Calculations on Pa2Br8Cl (C2/m, no. 12) with r2SCAN+rVV10 yield a nearest neighbours (Pa–Br) of 2.66 Å and a nearest neighbours (Pa–Cl) of 2.78 Å.

With r2SCAN+rVV10, we obtain for RbV5Te8 (C2/m, no. 12) a field gradient Vzz (Rb) of 3.64 ×10²¹ V/m², a field gradient's asymmetry (Rb) of 0.17, a quadrupole coupling size (Rb) of 11.8 MHz and a highest NQR line (Rb) of 5.91 MHz.

With DFT (r2SCAN), we obtain for Rb3AgHg2F9 (P-3m1, no. 164) a mean Bader basin volume (Rb) of 26.6 Å³, a mean Bader basin volume (Ag) of 14.7 Å³, a mean Bader basin volume (Hg) of 17.2 Å³ and a mean Bader basin volume (F) of 15.6 Å³.

With hybrid DFT (HSE06), we obtain for Ge3As2P (C2/m, no. 12) a calculated least direct gap of 1.11 eV and a calculated band gap with spin-orbit coupling of 0.99 eV.

Calculations on InAl2P3 (Cc) with DFT (r2SCAN) yield a shear modulus of 45.2 GPa, a Young's modulus of 115 GPa, a Poisson ratio of 0.27, a density of 3.28 g/cm³, a hydrostatic bulk modulus of 82.7 GPa and a universal anisotropy index of 0.55.

Calculations on CDO-type zeolite silica (Cmcm, no. 63) with DFT (r2SCAN) yield a mean Bader charge (Si) of 3.37 e and a mean Bader charge (O) of -1.69 e.

With DFT (r2SCAN), we obtain for LaAuZn3 (I4mm, no. 107) a unscreened plasma energy of free electrons of 5.13 eV, a least unscreened plasma energy over polarisations of 4.51 eV, a lowest plasmon of 11.68 eV, a plasmonic quality −ε1/ε2 at 633 nm of 0.70, a sunlight absorbed by an opaque piece of 32 % and a daylight through a 10 nm film of 33 %.

With DFT (r2SCAN), we obtain for NbNi2Zn (P4/mmm, no. 123) a resistivity times mean free path along worst axis of 13.4 ×10⁻¹⁶ Ω m².

Calculations on PrH2Cl (R-3m, no. 166) with r2SCAN+rVV10 yield a volume of 16.5 Å³ per atom.

Calculations on Y2Ir3CuGe4 (P-4m2) with DFT (r2SCAN) yield a reflectance (450 nm) of 37 %, a reflectance (550 nm) of 46 %, a reflectance (633 nm) of 57 % and a reflectance (650 nm) of 60 %.

With r2SCAN+rVV10, we obtain for Ni5CoSe12 (C2/m, no. 12) a mean Bader charge (Ni) of 0.49 e, a mean Bader charge (Co) of 0.54 e and a mean Bader charge (Se) of -0.25 e.

With DFT (r2SCAN), we obtain for Mg2CuGa (P2_1/m, no. 11) a mean Bader charge (Mg) of 1.51 e, a mean Bader charge (Cu) of -1.61 e and a mean Bader charge (Ga) of -1.42 e.

Calculations on CrCl3·6H2O (C2/c) with r2SCAN+U+rVV10 yield an energy above hull of 0.0 meV/atom and a density of 1.96 g/cm³. Measurements on it find a density of 1.836 g/cm³ ([Cr(H2O)4Cl2]Cl·2H2O isomer).

With DFT (r2SCAN), we obtain for Gd2MoO6 (I4_1/acd, no. 142) a quadrupole coupling size (Mo) of 6.30 MHz and a highest NQR line (Mo) of 1.89 MHz.

With DFT (r2SCAN), we obtain for CeEu3O6 (R-3, no. 148) a mean Bader basin volume (Ce) of 16.0 Å³, a mean Bader basin volume (Eu) of 17.2 Å³ and a mean Bader basin volume (O) of 16.4 Å³.

Calculations on Fr2NaUCl6 (Fm-3m, no. 225) with r2SCAN+U yield a distance to the next valence band of its spin of 0.00 eV.

With r2SCAN+rVV10, we obtain for Cu2MgSbSe4 (I-42m, no. 121) an interband ε2 (3 eV) of 8.5 and an interband ε2 (5 eV) of 6.6.

With DFT (r2SCAN), we obtain for Sc7Ir2Se2 (Imm2) a shear modulus of 40.8 GPa, a Young's modulus of 107 GPa, a Poisson ratio of 0.31, a density of 6.37 g/cm³, a hydrostatic bulk modulus of 92.3 GPa and a universal anisotropy index of 0.37.

With DFT (r2SCAN), we obtain for Y2NiSn (P2_1/m, no. 11) a mean Bader charge (Y) of 1.58 e, a mean Bader charge (Ni) of -1.52 e and a mean Bader charge (Sn) of -1.64 e.

Calculations on Hf2TiGa2 (P4/mbm, no. 127) with DFT (r2SCAN) (remark: metallic, and in good metals electrons carry most of the heat) yield a bulk over shear modulus of 1.48, a longitudinal sound speed of 4.97 km/s, a transverse sound speed of 2.96 km/s, a mean sound speed of 3.28 km/s, a Debye temperature of 370 K and a minimum lattice thermal conductivity of 0.87 W/(m K).

Calculations on KEuPO4 (Pnma, no. 62) with DFT (r2SCAN) yield a mean Bader charge (K) of 0.85 e, a mean Bader charge (Eu) of 1.65 e, a mean Bader charge (P) of 3.84 e and a mean Bader charge (O) of -1.59 e.

With DFT (r2SCAN), we obtain for NiPt12Zn3 (P4/mmm, no. 123) a volume of 14.7 Å³ per atom.

Calculations on SrNi2Zn (R3m) with DFT (r2SCAN) yield an absorption of a small sphere in water (400 to 700 nm) of 17 μm²/μm³ and an absorption of a small sphere in water (700 to 1350 nm) of 6.6 μm²/μm³.

Calculations on MgPaSbO6 (P-31c, no. 163) with DFT (r2SCAN) yield a field gradient Vzz (Sb) of 2.22 ×10²¹ V/m², a field gradient's asymmetry (Sb) of 0.00, a quadrupole coupling size (Sb) of 29.2 MHz, a highest NQR line (Sb) of 8.76 MHz, a field gradient Vzz (O) of 7.85 ×10²¹ V/m² and a field gradient's asymmetry (O) of 0.45.